At the RPA@r2SCAN level, VRe intermetallic in Pm-3m, #221 shows a structural energy difference relative to the Imma form of -46.86 meV/atom.